Computed values

According to OFR2, monoclinic PtAgF6 (space group #12) has a density of states within about 0.4 eV of the Fermi energy of 0.571 states/eV per atom.
According to r²SCAN+SOC, orthorhombic Sc2TiN3 (space group #65) has a density of states within about 0.4 eV of the Fermi energy of 0.216 states/eV per atom.
At the AM05 level, monoclinic NbRu3O8 (space group #12) shows a density of states within about 0.4 eV of the Fermi energy of 0.712 states/eV per atom.
At the LDA level, orthorhombic Nb8Sn3AuC4 (space group #44) (at a pressure of 3 GPa) shows a density of states within about 0.4 eV of the Fermi energy of 0.501 states/eV per atom.
According to MS0, trigonal Zr3NbAl2C2 (space group #164) (P-3m1 ordering, 0% unlike pairs) has a density of states within about 0.4 eV of the Fermi energy of 0.361 states/eV per atom.
At the BEEF-vdW level, cubic LiMnAu2 (space group #225) (UUDD spin arrangement) shows a density of states within about 0.4 eV of the Fermi energy of 0.492 states/eV per atom and a largest local magnetic moment (spin contribution) of 4.057 μ_B.
According to WC, hexagonal Zr3CN2 (space group #194) has a density of states within about 0.4 eV of the Fermi energy of 0.268 states/eV per atom.
According to LDA, rhombohedral HfNb3O8 (space group #166) (under biaxial strain of -1% in the (0001) plane) has a density of states within about 0.4 eV of the Fermi energy of 0.862 states/eV per atom.
At the mBEEF level, monoclinic Ca2FeRu3Si2P2 (space group #5) shows a density of states within about 0.4 eV of the Fermi energy of 0.488 states/eV per atom.
At the optB88-vdW level, tetragonal Ba4Rh2AgAuN2 (space group #139) shows a density of states within about 0.4 eV of the Fermi energy of 0.424 states/eV per atom.
According to r²SCAN, TaNb10 (space group C2/m) (+1.5% biaxial strain in the (001) plane, other dimensions held) has a density of states within about 0.4 eV of the Fermi energy of 1.413 states/eV per atom, an E_strained − E_unstrained of 8.714 meV per atom and a mean in-plane stress σ∥ (positive = tensile) of 5.391 GPa.
According to PBEsol, Pb3CdSe4 (space group I4/mmm) (I4mm order) has a density of states within about 0.4 eV of the Fermi energy of 0.099 states/eV per atom and a ΔE relative to the P4/mmm configuration of 1.681 meV per atom.
According to LDA, trigonal Si9C7 (space group #156) (at a pressure of 2 GPa) has a density of states within about 0.4 eV of the Fermi energy of 0.215 states/eV per atom.
At the optPBE-vdW level, hexagonal KBaMo6Se6 (space group #174) shows a density of states within about 0.4 eV of the Fermi energy of 0.329 states/eV per atom.
According to PBEsol, NbMn8Fe3 (space group P3m1) (on the lattice of NbMn8Ru3) (remark: doubtful) has a density of states within about 0.4 eV of the Fermi energy of 1.341 states/eV per atom, a spin polarization near the Fermi level of -8.67 % and a largest local magnetic moment (spin contribution) of 2.210 μ_B.
At the vdW-DF2 level, orthorhombic Hf2NiSi3 (space group #69) shows a density of states within about 0.4 eV of the Fermi energy of 0.295 states/eV per atom.
According to r²SCAN, tetragonal ordered PdNiSi0.75Ge0.25 (space group #107) has a density of states within about 0.4 eV of the Fermi energy of 0.178 states/eV per atom, a modulus of rigidity (Hill average) of 72.92 GPa, an isotropic Young's modulus in the Voigt–Reuss–Hill (VRH) scheme of 194.4 GPa, an elastic modulus C11 of 310.4 GPa, an elastic modulus C12 of 102.8 GPa and an elastic modulus C13 of 146.0 GPa.
At the r²SCAN+D3(BJ) level, 4Hb-tantalum disulphide (ε_[1-100] = -1.5%, uniaxial) shows a density of states within about 0.4 eV of the Fermi energy of 0.496 states/eV per atom, an E_strained − E_unstrained of 2.554 meV per atom and a uniaxial tensile stress (negative in compression) of -2.866 GPa.
At the LDA level, orthorhombic TiMoGe (space group #62) (at a pressure of 5 GPa) shows a density of states within about 0.4 eV of the Fermi energy of 0.554 states/eV per atom.
According to vdW-DF2, trigonal NaPdAu3C6N6 (space group #149) (remark: doubtful: the average over energy may be far from the value at the Fermi level itself, and can even change the other way) has a density of states within about 0.4 eV of the Fermi energy of 0.332 states/eV per atom.
At the HSE06 level, monoclinic Cu2MgSnS3Se (space group #9) (fixed Cu2CdSnS3Se cell) shows a density of states within about 0.4 eV of the Fermi energy of 0.144 states/eV per atom.
According to r²SCAN, orthorhombic NbCo6Ti5 (space group #65) (at a pressure of 4 GPa) (remark: doubtful: the average over energy may be far from the value at the Fermi level itself, and can even change the other way) has a density of states within about 0.4 eV of the Fermi energy of 0.657 states/eV per atom.
According to rVV10, triclinic TiVMn2S8 (space group #1) has a density of states within about 0.4 eV of the Fermi energy of 0.434 states/eV per atom, a spin polarization near the Fermi level of -24.13 %, a largest local magnetic moment (spin contribution) of 2.713 μ_B and a total energy with respect to the P-1 configuration with 67% unlike-atom pairs of -6.675 meV per atom.
At the PBEsol level, orthorhombic Mn2Fe4CoNi5 (space group #25) (ε_[010] = +1%, uniaxial) shows a density of states within about 0.4 eV of the Fermi energy of 1.159 states/eV per atom, a spin polarization near the Fermi level of 11.13 %, a largest local magnetic moment (spin contribution) of 2.530 μ_B, an E_strained − E_unstrained of 0.808 meV per atom and a uniaxial tensile stress (negative in compression) of 2.311 GPa.